First-principles data

Crystal	Case	Functional	Shortest nonbonded distance from adsorbate F to surface H [Å]	Largest change in C-F bond length on adsorption [Å]
octafluorocyclobutane adsorbed on β-Si3N4(0001) with 6.0 F and 6.0 NH per nm²	coverage 0.67 per nm², intact	r²SCAN+rVV10	2.23	0.017